Pt₅PbGe (P4/mmm, tetragonal) by HISS -> calculated energy band gap 0.00 eV
Sr₂Sc₂O₅ (P4/mmm, tetragonal), (100) biaxial strain, ε = -0.75% by DFT-HSE06 -> calculated smallest direct gap 3.522 eV, elastic strain energy 0.483 meV/atom, mean biaxial stress (tension positive) -0.764 GPa
Cd2Pb2SSe2Te (Amm2) by DFT-r2SCAN -> volume 32.4 A^3/atom
C₁₄H₄S₁₂ (P-1, triclinic), under biaxial strain of -3% in the (001) plane, other dimensions fixed by DFT-r2SCAN -> electron effective mass m* 2.17 mₑ